1. silver at the Σ3 (112)[1-10] symmetric tilt grain boundary in fcc iridium, most stable site, solute coverage of 1 atom per 0.72 nm²: DFT (r2SCAN) solute-to-nearest-Ir distance for the Ag solute 2.70 Å, Ag solute charge from Bader analysis 0.21 e, V_Vor(Ag solute) 16.2 Å³